[rev-vdW-DF2//r²SCAN+rVV10] amorphous SiO2 with 4.1 OH per 100 Å² of surface, MoOCl4 adsorbed, supercell area of 1.45 nm² (remark: not checked against measurements; one patch of a glass that a learned potential made; the slab has a lower form): energy change on adsorption of the intact molecule (negative if bound) = -0.78 eV